We ran r2SCAN+rVV10 on the reaction Zr(hfac)* + F* + Hhfac(g) → Zr(hfac)2* + HF(g) at a top Zr atom (originally bonded to 6 F) on amorphous ZrF4 (1.39 nm² cell) (remark: not checked against measurements; crowded by its periodic images; one site of one small amorphous model) and found that its reaction energy of the ligand's uptake is -0.59 eV. We ran HSE06-D3(BJ)//r2SCAN+rVV10 on the reaction Sn* + CF3COOH(g) → Sn(CF3COO)* + H* (on O) at a top Sn atom (originally bonded to 5 O) on SnO2 (rutile, P4₂/mnm, clean (110) surface) (surface area of 1.29 nm² per cell) (remark: not checked against measurements; sensitive to the slab's thickness) and found that its reaction energy of the ligand's uptake is -3.02 eV. When the reaction AlBr* + F* + SiBr4(g) → AlBr2* + SiFBr3(g) at a top Al atom (originally bonded to 3 O and 3 F) on fluorinated α-Al2O3(0001), with 15.3 F per nm² (1.37 nm² cell) is calculated with ωB97M-V//r2SCAN+rVV10 (remark: not checked against measurements; a state may be metastable), the reaction energy of the ligand's uptake is 1.14 eV. When the reaction InCl3(NH3)* + NH3(g) → InCl3(NH3)2* at a top In atom (originally bonded to 5 O) on clean In2O3(111) surface of the bixbyite phase (surface area of 1.78 nm² per cell) is calculated with RPBE//r2SCAN+rVV10 (remark: not checked against measurements; a state may be metastable), the reaction energy of the ligand's uptake is -0.60 eV. We ran RPBE//r2SCAN+rVV10 on the reaction Y* + F* + Sn(acac)2(g) → Y(acac)* + SnF(acac)(g) at a top Y atom (originally bonded to 8 F) on YF3(010) (surface area of 1.66 nm² per cell) (remark: not checked against measurements) and found that its reaction energy of the ligand's uptake is 0.18 eV. When the reaction Cu* + pyridine(g) → Cu(py)* (py = pyridine) at a top Cu atom (originally bonded to 4 Cl) on CuCl2(001) (1.67 nm² cell) is calculated with RPBE//r2SCAN+rVV10 (remark: not checked against measurements; a lower magnetic state may exist; a state may be metastable; its electronic state is in doubt), the reaction energy of the ligand's uptake is 0.25 eV. We ran HSE06-D3(BJ)//r2SCAN+rVV10 on the reaction Al(CH3)2* + F* + CH4(g) → Al(CH3)3* + HF(g) at a top Al atom (originally bonded to 5 F) on α-AlF3(11-20) (1.39 nm² cell) (remark: not checked against measurements; a state may be metastable; includes a rearrangement of the surface) and found that its reaction energy of the ligand's uptake is 2.47 eV. We ran ωB97M-V//r2SCAN+rVV10 on the reaction Li* + F* + H(Me2amd)(g) → Li(Me2amd)* + HF(g) (Me2amd = N,N'-dimethylacetamidinate) at a top Li atom (originally bonded to 5 F) on LiF(100) (surface area of 1.18 nm² per cell) (remark: not checked against measurements) and found that its reaction energy of the ligand's uptake is 2.14 eV.